DFT (PBEsol) run on Sc3SbTe6, atomically thin sheet (remark: doubtful) finished: valence band maximum below the vacuum level = 5.63 eV
MACE-MPA-0 (machine-learned potential) run on Hf2Si3C5 in R3m finished: wavenumber of the lowest-lying optical phonon at the Brillouin zone centre (negative if imaginary) = -31.42 1/cm
PET-MAD-S 1.6 (machine-learned potential) run on Zr2NiZnGe2 in Immm, biaxially strained by -0.8% in the (010) plane finished: E_strain = 1.734 meV atom⁻¹, mean in-plane normal stress in the tension-positive convention = -2.037 GPa
PBE+D3(BJ) run on 2H-WSSe finished: density ρ = 8.797 g cm⁻³, ⟨dNN⟩ = 2.451 Å, cell parameter a = 3.215 Å, c lattice constant = 12.44 Å, average W-site bond length (6 nearest neighbors) = 2.471 Å
rVV10 run on TiV3O8 in P2/m finished: mean atomic volume = 10.2 Å3/atom
DFT (PBEsol) run on CaLaAlO4 in I4mm, same cell size and shape as SrLaAlO4 finished: wavenumber of the lowest-lying optical phonon at the Brillouin zone centre (negative if imaginary) = 107.9 1/cm
MACE-MPA-0 (machine-learned potential) run on Ba3SnTi2O9 in P4/mmm finished: mean atomic volume = 13.6 Å3/atom
DFT (PBE) run on Hf3NbO8 in P-4m2 (remark: doubtful: it includes the strain energy of another functional's geometry) finished: formation energy = -3.24 eV per atom
HSE06@PBE run on La2O2Se in P-3m1, biaxially strained by -0.5% in the (10-10) plane finished: computed E_gap = 3.50 eV
DFT (r2SCAN) run on In3Te2S in I4/mmm, at a pressure of 3 GPa finished: mean atomic volume = 26.4 Å3/atom
PET-MAD-S 1.6 (machine-learned potential) run on CdZnSe2 in P3m1 (remark: without LO-TO splitting) finished: highest Γ-point phonon frequency = 208 1/cm
DFT (PBE) run on antiperovskite Gd3AlC finished: formation energy = -0.37 eV per atom
DFT (PBE) run on SrCa2MgGe2 in Pmn21 finished: formation energy = -0.48 eV per atom
DFT (r2SCAN) run on InLiO in P-42m finished: mean atomic volume = 16.4 Å3/atom
HSE06@PBE run on Hf3Si3N8 in C2, at a pressure of 10 GPa finished: computed E_gap = 2.93 eV
DFT (PBEsol) run on TiSi in Cmmm, [001] axis strained by -3%, remaining dimensions unchanged finished: ⟨dNN⟩ = 2.582 Å, shortest Ti–neighbor distance in the first coordination shell = 2.582 Å, maximum first-shell bond length around titanium = 2.753 Å